With PBEsol, we obtain for trigonal CsGaNH [P3m1, #156] a Debye characteristic temperature from elastic data of 370.5 K. With PBEsol, we obtain for trigonal ScGaAlN<sub>3</sub> [P3m1, #156] a Debye characteristic temperature from elastic data of 811.5 K. With PBEsol, we obtain for tetragonal CsKTe [P4/nmm, #129] a Debye characteristic temperature from elastic data of 120.1 K. With PBEsol, we obtain for rhombohedral TiSi<sub>5</sub>C<sub>6</sub> [R3, #146] a Debye characteristic temperature from elastic data of 926.9 K. Calculations on tetragonal Hf<sub>2</sub>MnRh [P4/mmm, #123] with PBEsol yield a Debye characteristic temperature from elastic data of 323.2 K. With PBEsol, we obtain for orthorhombic ordered Rb<sub>0.5</sub>Li<sub>0.5</sub>I [Cmcm, #63] a Debye characteristic temperature from elastic data of 96.37 K. Calculations on Cs2RuBr2Cl4 [I4/mmm] with MACE-MPA-0 (machine-learned potential) yield a Debye characteristic temperature from elastic data of 111.4 K. Calculations on CsBrCl2 [R-3m] with LDA yield a Debye characteristic temperature from elastic data of 172.1 K. With PBEsol, we obtain for rhombohedral CsHSe [R3m, #160] a Debye characteristic temperature from elastic data of 98.72 K. With PBEsol, we obtain for tetragonal B<sub>7</sub>N<sub>4</sub>P<sub>3</sub> [I-4m2, #119] a Debye characteristic temperature from elastic data of 1355 K. With PBEsol, we obtain for monoclinic BaZrAs<sub>2</sub>O<sub>8</sub> [C2/m, #12] a Debye characteristic temperature from elastic data of 346.3 K. Calculations on tetragonal ordered Hf<sub>0.5</sub>Zr<sub>0.5</sub>Li [P4mm, #99] with HSE06 yield a Debye characteristic temperature from elastic data of 246.9 K. Calculations on tetragonal Rb<sub>2</sub>CaCdAs<sub>2</sub> [P-4m2, #115] with PBEsol yield a Debye characteristic temperature from elastic data of 197.2 K. With r2SCAN, we obtain for tetragonal Zr<sub>2</sub>TiAu [P4/mmm, #123] a Debye characteristic temperature from elastic data of 277.9 K. Calculations on trigonal ordered ZnSe<sub>0.375</sub>Te<sub>0.625</sub> [P3m1, #156] with PBEsol yield a Debye characteristic temperature from elastic data of 235.9 K. Calculations on monoclinic BaNb<sub>2</sub>O<sub>6</sub> [C2/m, #12] with MACE-MPA-0 (machine-learned potential) yield a Debye characteristic temperature from elastic data of 359.8 K.